First-principles data

- amorphous In-Ga-Zn-O (In:Ga:Zn = 1:1:2), O atom (bonded to 1 Ga and 2 Zn; 3.18 Å from the defect) at an O vacancy (charge 0; the missing O was bonded to 2 Ga and 1 Zn; nearest metals Zn at 1.5 Å, Ga at 1.8 Å, Ga at 2.1 Å, Zn at 3.1 Å and Zn at 3.3 Å): LAK on r²SCAN geometries (remark: such values missed their lab check; a learned potential made the glass; includes a lasting rearrangement of the glass) C_Q(¹⁷O) 4.26 MHz
- amorphous In-Zn mixed oxide with a molar In-to-Zn ratio of 1:2, O atom (bonded to 1 In and 3 Zn at 1.93 to 2.11 Å), melt-quench model no. 4, without defects: LAK on r²SCAN geometries (remark: such values missed their lab check; a learned potential made the glass) C_Q(¹⁷O) 2.67 MHz
- amorphous In-Ga-Zn-O (In:Ga:Zn = 10:1:1), O atom (bonded to 3 In and 1 Zn; 2.59 Å from the defect) at an O vacancy (charge 0; the missing O was bonded to 4 In; nearest metals In at 1.5 Å, In at 1.9 Å, In at 2.4 Å, In at 2.6 Å and In at 3.7 Å): LAK on r²SCAN geometries (remark: such values missed their lab check; a learned potential made the glass; includes a lasting rearrangement of the glass) C_Q(¹⁷O) -2.58 MHz
- InGaZnO4 (amorphous, quench rate = 3 K/ps), O atom (bonded to 1 In, 1 Ga and 2 Zn; 3.21 Å from the defect) at an O vacancy holding one H (charge +1; as H on metal; the missing O was bonded to 1 In, 1 Ga and 1 Zn; nearest metals Ga at 1.9 Å, Zn at 1.9 Å, In at 2.2 Å, Ga at 3.5 Å and Ga at 3.5 Å): HSE06 on r²SCAN geometries (remark: such values missed their lab check; a learned potential made the glass) C_Q(¹⁷O) 2.73 MHz
- amorphous In-Zn oxide (In:Zn = 2:1), O atom (bonded to 3 In and 1 Zn; 2.84 Å from the defect) at an O vacancy (charge 0; the missing O was bonded to 2 In and 1 Zn; nearest metals In at 1.5 Å, In at 1.9 Å, Zn at 2.1 Å, Zn at 3.6 Å and In at 3.6 Å): LAK on r²SCAN geometries (remark: such values missed their lab check; a learned potential made the glass; includes a lasting rearrangement of the glass) C_Q(¹⁷O) 2.49 MHz
- amorphous Ga-Zn mixed oxide with a molar Ga-to-Zn ratio of 5:1, O atom (bonded to 3 Ga at 1.82 to 1.95 Å), melt-quench model no. 5, without defects: r²SCAN with semicore states (remark: such values missed their lab check; a learned potential made the glass) C_Q(¹⁷O) 6.30 MHz
- amorphous In-Ga mixed oxide with a molar In-to-Ga ratio of 1:5, O atom (bonded to 1 In and 2 Ga; 3.14 Å from the defect) at an O vacancy (charge 0; the missing O was bonded to 1 In and 2 Ga; nearest metals Ga at 1.3 Å, Ga at 1.4 Å, In at 2.6 Å, Ga at 3.3 Å and In at 3.7 Å): LAK on r²SCAN geometries (remark: such values missed their lab check; a learned potential made the glass) C_Q(¹⁷O) 3.89 MHz
- amorphous In-Ga-Zn-O (In:Ga:Zn = 1:3:6), O atom (bonded to 1 In, 2 Ga and 1 Zn; 2.99 Å from the defect) at an O vacancy with one H 2.9 Å away (charge -1; as H on metal; the missing O was bonded to 1 Ga and 2 Zn; the metals nearest to the vacant site are Ga at 1.5 Å, Zn at 1.7 Å, Zn at 1.8 Å, Zn at 2.7 Å and Ga at 3.3 Å): HSE06 on r²SCAN geometries (remark: such values missed their lab check; a learned potential made the glass; metals trap two of the electrons, and in HSE06 such forms are almost never as stable as charge +1) C_Q(¹⁷O) 3.82 MHz
- amorphous In-Ga-Zn oxide (In:Ga:Zn = 1:4:1), O atom (bonded to 3 Ga; 3.65 Å from the defect) (the lower in coupling of 2 such) at an O vacancy holding two H (charge +2; as one H on metal and a hydroxyl; the missing O was bonded to 2 Ga and 1 Zn; nearest metals Ga at 1.9 Å, Ga at 2.2 Å, Zn at 2.6 Å, Ga at 3.0 Å and Ga at 3.6 Å): HSE06 on r²SCAN geometries (remark: such values missed their lab check; a learned potential made the glass) C_Q(¹⁷O) 6.09 MHz
- amorphous In-Ga mixed oxide with a molar In-to-Ga ratio of 1:1, O atom (neighbours Ga at 1.83 Å (which has 4 O), In at 2.06 Å (5 O), In at 2.26 Å (5 O); 3.36 Å from the defect) at an O vacancy with one H 3.7 Å away (charge -1; as H on metal; the missing O was bonded to 1 In and 2 Ga; the metals nearest to the vacant site are In at 1.5 Å, In at 2.0 Å, In at 2.4 Å, In at 3.3 Å and Ga at 3.3 Å): LAK on r²SCAN geometries (remark: such values missed their lab check; a learned potential made the glass; it may ionize in a larger cell; metals trap two of the electrons, and in HSE06 such forms are almost never as stable as charge +1) C_Q(¹⁷O) 3.86 MHz, quadrupolar asymmetry 0.54
- amorphous Ga-Zn mixed oxide with a molar Ga-to-Zn ratio of 2:1, O atom (bonded to 2 Ga and 1 Zn; 2.74 Å from the defect) at an O vacancy (charge 0; the missing O was bonded to 3 Ga; nearest metals Ga at 1.4 Å, Ga at 1.6 Å, Ga at 2.0 Å, Zn at 3.4 Å and Ga at 3.5 Å): HSE06 on r²SCAN geometries (remark: such values missed their lab check; a learned potential made the glass) C_Q(¹⁷O) 5.08 MHz
- amorphous In-Ga mixed oxide with a molar In-to-Ga ratio of 3:1, O atom (bonded to 2 In and 1 Ga; 2.44 Å from the defect) (the higher in coupling of 2 such) at interstitial H (charge -1; as H on metal; nearest metals In at 2.0 Å, In at 2.1 Å, In at 2.1 Å, In at 2.4 Å and In at 4.0 Å): DFT (r2SCAN) (remark: such values missed their lab check; a learned potential made the glass; usually not the lowest form at this charge) C_Q(¹⁷O) 5.01 MHz, quadrupolar asymmetry 0.62
- amorphous Ga-Zn mixed oxide with a molar Ga-to-Zn ratio of 1:5, O atom (bonded to 1 Ga and 3 Zn; 3.56 Å from the defect) at interstitial H (charge +1; as a hydroxyl; nearest metals Zn at 2.4 Å, Zn at 2.5 Å, Zn at 2.5 Å, Zn at 2.6 Å and Zn at 2.8 Å): LAK on r²SCAN geometries (remark: such values missed their lab check; a learned potential made the glass; includes a lasting rearrangement of the glass) C_Q(¹⁷O) 2.29 MHz
- amorphous In-Ga mixed oxide with a molar In-to-Ga ratio of 1:2, O atom (bonded to 3 In; 3.40 Å from the defect) at an O vacancy (charge 0; the missing O was bonded to 1 In and 2 Ga; nearest metals Ga at 1.5 Å, In at 1.5 Å, Ga at 2.5 Å, Ga at 3.3 Å and In at 3.4 Å): LAK on r²SCAN geometries (remark: such values missed their lab check; a learned potential made the glass) C_Q(¹⁷O) 4.39 MHz
- amorphous In-Ga-Zn-O (In:Ga:Zn = 3:2:1), O atom (bonded to 2 In and 2 Zn at 2.03 to 2.23 Å), melt-quench model no. 5, without defects: LAK on r²SCAN geometries (remark: such values missed their lab check; a learned potential made the glass) C_Q(¹⁷O) -3.29 MHz
- amorphous In-Ga-Zn-O (In:Ga:Zn = 1:2:1), O atom (bonded to 2 Ga and 1 Zn at 1.82 to 1.96 Å), melt-quench model no. 5, without defects: LAK on r²SCAN geometries (remark: such values missed their lab check; a learned potential made the glass; the sign means little, as η is near 1) C_Q(¹⁷O) -4.01 MHz
- amorphous Ga-Zn oxide (Ga:Zn = 1:1), O atom (bonded to 3 Ga; 1.87 Å from the defect) at interstitial H (charge -1; as a hydroxyl; nearest metals Zn at 2.2 Å, Zn at 2.5 Å, Ga at 2.7 Å, Ga at 2.8 Å and Ga at 3.0 Å): LAK on r²SCAN geometries (remark: such values missed their lab check; a learned potential made the glass; metals trap two of the electrons; the sign means little, as η is near 1) C_Q(¹⁷O) -4.39 MHz
- amorphous In-Ga mixed oxide with a molar In-to-Ga ratio of 2:1, O atom (bonded to 4 In; to 3 In without the defect; 2.53 Å from the defect) at an O vacancy (charge +2; the missing O was bonded to 2 In and 1 Ga; nearest metals Ga at 1.9 Å, In at 2.5 Å, In at 2.8 Å, In at 3.2 Å and In at 3.6 Å): DFT (r2SCAN) (remark: such values missed their lab check; a learned potential made the glass; includes a lasting rearrangement of the glass; the sign means little, as η is near 1) C_Q(¹⁷O) -2.55 MHz, quadrupolar asymmetry 0.98
- amorphous In-Ga-Zn-O (In:Ga:Zn = 4:1:1), O atom (bonded to 4 In; 3.19 Å from the defect) at an O vacancy holding one H (charge +1; as H on metal; the missing O was bonded to 2 In, 1 Ga and 1 Zn; nearest metals Ga at 1.9 Å, In at 2.3 Å, Zn at 2.5 Å, In at 2.7 Å and In at 3.9 Å): HSE06 on r²SCAN geometries (remark: such values missed their lab check; a learned potential made the glass) C_Q(¹⁷O) 2.09 MHz
- amorphous In-Zn oxide (In:Zn = 5:1), O atom (bonded to 4 In; 3.86 Å from the defect) at interstitial H (charge -1; as a hydroxyl; nearest metals Zn at 2.2 Å, In at 2.4 Å, In at 2.5 Å, In at 2.7 Å and In at 3.1 Å): HSE06 on r²SCAN geometries (remark: such values missed their lab check; a learned potential made the glass; the structure isn't a minimum in HSE06; it may ionize in a larger cell; metals trap two of the electrons, and in HSE06 such forms are almost never as stable as charge +1; includes a lasting rearrangement of the glass; the sign means little, as η is near 1) C_Q(¹⁷O) -1.46 MHz
- am-Ga2O3, O atom (bonded to 3 Ga at 1.82 to 1.89 Å), melt-quench model no. 7, without defects: r²SCAN with semicore states (remark: such values missed their lab check; a learned potential made the glass) C_Q(¹⁷O) 5.49 MHz
- amorphous Ga-Zn mixed oxide with a molar Ga-to-Zn ratio of 1:2, O atom (bonded to 4 Zn; 3.21 Å from the defect) at an O vacancy holding two H (charge +2; as one H on metal and a hydroxyl; the missing O was bonded to 1 Ga and 3 Zn; nearest metals Zn at 1.7 Å, Zn at 2.0 Å, Zn at 2.9 Å, Ga at 3.0 Å and Zn at 3.1 Å): DFT (r2SCAN) (remark: such values missed their lab check; a learned potential made the glass; includes a lasting rearrangement of the glass) C_Q(¹⁷O) 2.83 MHz, quadrupolar asymmetry 0.73
- amorphous In-Zn mixed oxide with a molar In-to-Zn ratio of 1:3, O atom (bonded to 1 In and 3 Zn; 2.69 Å from the defect) at interstitial H (charge -1; as H on metal; nearest metals Zn at 1.6 Å, Zn at 1.7 Å, Zn at 2.0 Å, Zn at 2.6 Å and Zn at 3.4 Å): DFT (r2SCAN) (remark: such values missed their lab check; a learned potential made the glass; usually not the lowest form at this charge) C_Q(¹⁷O) -2.18 MHz, quadrupolar asymmetry 0.58
- amorphous In-Ga-Zn oxide (In:Ga:Zn = 2:1:2), O atom (bonded to 2 In and 1 Zn; to 2 In and 2 Zn without the defect; 3.80 Å from the defect) at interstitial H (charge +1; as a hydroxyl; nearest metals Zn at 2.5 Å, Zn at 2.6 Å, In at 2.8 Å, In at 2.8 Å and In at 3.2 Å): LAK on r²SCAN geometries (remark: such values missed their lab check; a learned potential made the glass; includes a lasting rearrangement of the glass; the sign means little, as η is near 1) C_Q(¹⁷O) 3.08 MHz
- amorphous In-Ga-Zn-O (In:Ga:Zn = 3:1:2), O atom (bonded to 3 In and 1 Ga; 3.83 Å from the defect) at an O vacancy holding two H (charge 0; as two H on metals; the missing O was bonded to 1 In and 2 Zn; nearest metals Zn at 2.0 Å, In at 2.0 Å, Zn at 2.3 Å, In at 3.2 Å and Ga at 3.5 Å): HSE06 on r²SCAN geometries (remark: such values missed their lab check; a learned potential made the glass; the sign means little, as η is near 1) C_Q(¹⁷O) -2.92 MHz
- amorphous In-Ga-Zn-O (In:Ga:Zn = 5:1:6), O atom (bonded to 2 In and 2 Zn; 3.39 Å from the defect) at an O vacancy (charge 0; the missing O was bonded to 1 In and 2 Zn; nearest metals In at 1.3 Å, Zn at 1.7 Å, Zn at 2.7 Å, Zn at 2.8 Å and Zn at 3.2 Å): LAK on r²SCAN geometries (remark: such values missed their lab check; a learned potential made the glass; includes a lasting rearrangement of the glass) C_Q(¹⁷O) -2.68 MHz
- amorphous In-Ga-Zn oxide (In:Ga:Zn = 2:3:1), O atom (bonded to 2 In, 1 Ga and 1 Zn; 3.59 Å from the defect) at an O vacancy (charge +2; the missing O was bonded to 1 In and 2 Ga; nearest metals In at 1.9 Å, Ga at 2.5 Å, Ga at 2.6 Å, Ga at 3.0 Å and Ga at 3.3 Å): LAK on r²SCAN geometries (remark: such values missed their lab check; a learned potential made the glass) C_Q(¹⁷O) 4.03 MHz
- amorphous In-Zn oxide (In:Zn = 1:1), O atom (bonded to 2 In and 2 Zn; 3.40 Å from the defect) at an O vacancy holding one H (charge -1; as H on metal; the missing O was bonded to 1 In and 3 Zn; nearest metals Zn at 2.2 Å, Zn at 2.2 Å, Zn at 2.2 Å, In at 2.3 Å and Zn at 2.7 Å): LAK on r²SCAN geometries (remark: such values missed their lab check; a learned potential made the glass; it may ionize in a larger cell; metals trap two of the electrons, and in HSE06 such forms are almost never as stable as charge +1) C_Q(¹⁷O) 2.65 MHz